* 3-atom Re cluster on bare distorted cubic TaN(100), lowest flat-lying form: DFT (PBEsol) (remark: a soft, vacancy-free slab, unlike the real crystal) shortest Re-Re distance within the cluster 2.46 Å, shortest distance to a surface N atom 1.92 Å, net Bader charge on the cluster -0.56 e, net Hirshfeld spin moment on the cluster 0.0 μB, adhesion energy against the free cluster frozen in this shape (positive if bound) 12.17 eV
* Re_2 on bare Ge(100)-p(2×2) with tilted (buckled) dimers, lowest form found, including any reaction with the surface: r2SCAN+rVV10 (remark: an atom lies within the surface; the lowest form lies wholly beneath the top layer; it reacts with the surface, and a lower structure may well be missing) shortest Re-Re distance within the cluster 2.39 Å, shortest distance to a surface Ge atom 2.40 Å, net Bader charge on the cluster -0.11 e, net Hirshfeld spin moment on the cluster 0.0 μB, adhesion energy against the free cluster frozen in this shape (positive if bound) 10.23 eV